compound, symmetry, case, functional, remark, result
Al₂NbTi, #225, -, SCAN, -, mean Fermi velocity 3.801 10⁵ m/s
Pd3Ag, Pm-3m, -1.5% biaxial strain in the (001) plane, MVS, doubtful, mean Fermi velocity 2.997 10⁵ m/s
SnAlLa, #187, -, LDA, doubtful, mean Fermi velocity 3.559 10⁵ m/s
4H-copper, -, -, LAK, doubtful, mean Fermi velocity 10.28 10⁵ m/s
RhRuZrSc, #216, -, r2SCAN, doubtful, mean Fermi velocity 4.099 10⁵ m/s
RhPt₃, #221, -, r2SCAN+SOC, doubtful, mean Fermi velocity 2.945 10⁵ m/s
RuMo, #51, at the lattice parameters of MoPt, PBEsol, doubtful, mean Fermi velocity 3.512 10⁵ m/s
PdAuSn, I4mm, -, HISS, doubtful, mean Fermi velocity 11.04 10⁵ m/s
ZnCaGe₂, #166, -, PBEsol, doubtful, mean Fermi velocity 5.702 10⁵ m/s
AlAgSr₂, #123, -, r2SCAN, -, "mean Fermi velocity 4.128 10⁵ m/s; Drude plasma energy (mean over directions) 4.271 eV; Drude plasma energy (in the basal plane) 4.517 eV; Drude plasma energy (along c) 3.730 eV; resistivity times mean free path, ρλ (mean over directions) 15.61 10⁻¹⁶ Ω m²; resistivity times mean free path, ρλ (in the basal plane) 15.00 10⁻¹⁶ Ω m²"
Mo₂RuNb, #216, -, LDA (VWN), doubtful, mean Fermi velocity 3.223 10⁵ m/s
L12 PtPd3, Pm-3m, -, optB86b-vdW, doubtful, mean Fermi velocity 2.545 10⁵ m/s
SnIn₃, #221, -, WC, -, mean Fermi velocity 9.847 10⁵ m/s
ordered AlP₀.₅Sb₀.₅, #166, -, LDA, doubtful, mean Fermi velocity 8.572 10⁵ m/s
SnInAu₂, #160, -, r2SCAN+D3(BJ)-ATM, doubtful, mean Fermi velocity 10.95 10⁵ m/s
MgSn, Pm-3m, -, r2SCAN, doubtful, mean Fermi velocity 13.94 10⁵ m/s
HfLi, P4/nmm, -, HSE06, doubtful, mean Fermi velocity 3.710 10⁵ m/s
VZn, P21/m, on the lattice of VCu, LDA, doubtful, mean Fermi velocity 2.772 10⁵ m/s
Nb₂ScSi, #123, -, PBEsol, doubtful, mean Fermi velocity 2.997 10⁵ m/s
AlZnAgSc, #216, +2% (001) biaxial strain, r2SCAN+rVV10, -, mean Fermi velocity 8.164 10⁵ m/s
AlZn₃, #65, -, r2SCAN, -, "mean Fermi velocity 14.11 10⁵ m/s; Drude plasma energy (mean over directions) 10.88 eV; resistivity times mean free path, ρλ (mean over directions) 6.529 10⁻¹⁶ Ω m²"
ZnPd₂Ta, #123, -, HSE06, doubtful, mean Fermi velocity 6.958 10⁵ m/s
GaCuNi₂, #123, sheared by +4.5% between the [110] and [001] axes, WC, doubtful, mean Fermi velocity 3.823 10⁵ m/s
HfSi, Cmcm, -, r2SCAN, doubtful, mean Fermi velocity 5.478 10⁵ m/s